DFT results

According to r²SCAN, an In atom (bonded to 6 O; 3.63 Å from the defect) at interstitial H (charge -1; as a hydroxyl; nearest metals Zn at 2.3 Å, Ga at 2.3 Å, In at 2.5 Å, Ga at 2.8 Å and In at 2.8 Å) in amorphous InGaZnO4 (cooled at 3 K/ps) (remark: not checked against measurements; a learned potential made the glass; it may ionize in a larger cell; metals trap two of the electrons, and in HSE06 such forms are almost never as stable as charge +1; without the cell's charged background, about 0.2 eV higher per unit of positive charge; with the core hole its sign may differ) has an initial-state In 1s binding-energy shift (relative to its element's mean in the defect-free film) of -0.06 eV and an initial-state In 1s binding-energy shift (relative to the same atom without the defect) of -0.05 eV.